Calculated properties

rev-vdW-DF2 gives the reaction SiBr2* → SiBr* + Br* on Si-terminated C49-TiSi2(021) (axes a < c < b) (remark: the surface itself rearranges) a transition-state Si–Br bond length for the bond being broken of 2.73 Å, a modulus of the imaginary harmonic frequency of the transition structure on a rigid slab of 90 cm^-1, a transition-state net Bader charge of the adsorbate of -0.50 e and a zero-point energy contribution to the forward activation barrier of -0.02 eV.